Simulation summary

monoclinic LiYO2 (space group P21/c) by r2SCAN+rVV10 => magnetic moment per atom 0.00 Bohr magnetons per atom
LiTi2Co (space group Fm-3m) by r2SCAN => mean atomic volume 13.5 Å³ per atom
Rb3Cl2 (space group R-3m), wavelength: 532, thickness: 10 by r2SCAN => CIE a* -19, CIELAB yellow-blue coordinate b* 60, chroma C* 63, solar absorptance of a flat surface 67 %, luminous transmittance in daylight (10 nm film) 91 %, width of the hyperbolic energy window 1.24 eV
layered perovskite Li2SrTa2O7 (space group I4/mmm) by r2SCAN => energy separation to the next band at the valence band maximum 0.14 eV, smallest vertical gap to the next band up among states near the conduction band edge 0.10 eV, smallest separation ΔE_min to the next band for near-edge hole states 0.00 eV
KHS (space group P4/nmm) by r2SCAN => mass density 1.78 g/cc, E_compound − E_competing phases 42 meV/atom, cohesive energy Ec 2.92 eV atom⁻¹; vs experiment: KHS (R-3m): density = 1.68 g/cm³
ZrAs (space group Fm-3m) by r2SCAN => 300 K resistivity of 8-nm-wide square nanowires calculated with the r²SCAN functional 48.1 uOhm cm
WSe2 (space group P-6m2) by r2SCAN+rVV10 => frequency of the lowest-lying optic mode at the zone centre 174 cm-1, highest zone-centre phonon wavenumber with the longitudinal-optical (LO) correction 309 cm-1, mean wavenumber of the polar vibrational modes 250 cm-1
Zr3BeC3 (space group R3m), wavelength: 633, thickness: 10 by PBE, from the optical spectrum => conduction-electron plasma energy 3.34 eV
TiMoP (space group P-62m) by r2SCAN => formation enthalpy -0.99 eV atom⁻¹
perovskite PrCoO3 (space group Pnma) by r2SCAN => formation enthalpy -2.49 eV atom⁻¹
NiCuZn (space group P4mm) by phonons alone in PBEsol, at 300 K => electron MFP at room temperature 24.4 nm
Ba2LaSbO6 (space group R-3) by r2SCAN => isochoric thermal pressure coefficient γV at room temperature from r²SCAN 3.16 MPa/K, absolute value of (∂P/∂T)_V at room temperature from r2SCAN 3.16 MPa/K
Sr2LaNi (space group Cmcm) by time-dependent LDA => energy of the dominant peak in the electron energy-loss spectrum from time-dependent DFT 9.3 eV
AgIrO2 (space group R-3m) by r2SCAN+rVV10 (remark: without LO-TO splitting) => highest optical phonon frequency at Γ 620 cm-1
Ge2SiO6 (space group P312) by r2SCAN+rVV10 => mean atomic volume 8.6 Å³ per atom
AuTi5N4 (space group R-3m) by r2SCAN => magnetic moment per atom 0.00 Bohr magnetons per atom
SrNiH3 (space group Pm-3m) by PBEsol => room-temperature resistivity 5.2 uOhm cm
Bi2InAlSe5 (space group R3m) by optB86b-vdW => calculated bandgap energy 0.22 eV
Ti2NbW3O7 (space group P4mm) by r2SCAN, from the Fermi surface => mean plasma energy ħω_p 3.61 eV
CrMn2P12 (space group C2/c) by HSE06 => calculated bandgap energy 0.93 eV
LiCaVO4 (space group Cmcm) by r2SCAN => mean atomic volume 12.7 Å³ per atom
ThS2 (space group Fm-3m) by r2SCAN => formation enthalpy -2.31 eV atom⁻¹; vs experiment: ThS2 (Pnma): formation enthalpy = -149.3 kcal/mol, or -2.158 eV/atom (298 K, emf)
CaZnAsI (space group P-3m1) by r2SCAN => energy separation to the next band at the valence band maximum 0.00 eV, smallest vertical gap to the next band up among states near the conduction band edge 1.05 eV, smallest separation ΔE_min to the next band for near-edge hole states 0.00 eV, average in-plane hole effective mass (r2SCAN) 0.49 m_0
NaAuS2 (space group Amm2) by r2SCAN => formation enthalpy -0.56 eV atom⁻¹